Computed values

| compound | system | functional | remark | result |
|---|---|---|---|---|
| substitutional nitrogen (N_O) near the interface in an amorphous HfO2-on-InGa3Zn2O8 stack, both layers amorphous | 0.1 Å into the amorphous InGa3Zn2O8 from interface 1, at a site bonded to 2 Hf + 1 In | TASK | one site in one model; includes a wider rearrangement of the stack; not converged with the cell's size; the same calculation in HSE06 missed its lab check | thermodynamic charge-state transition energy (+5/+4) measured from the valence band top of amorphous InGa3Zn2O8 1.33 eV |
| O_i point defect near the interface of a-Al2O3 on a-InGa3Zn2O8 | 0.2 Å into the amorphous InGa3Zn2O8 from interface 1, bonded to 1 O at charge +2, bonded to 2 Ga + 2 Zn at charge -2 | DFT-r2SCAN | one site in one model; a metastable level in HSE06; the glass itself may hold the carrier; includes a wider rearrangement of the stack; its depth differs with its charge; the same calculation in HSE06 missed its lab check | thermodynamic charge-state transition energy (+1/-1) measured from the valence band top of amorphous InGa3Zn2O8 0.78 eV |